Calculated properties

[vdW-DF2] O(ads) on bare W(110), atomic adsorption, surface concentration 0.88E14 cm-2: shortest bond from adsorbate O to surface W = 2.08 Å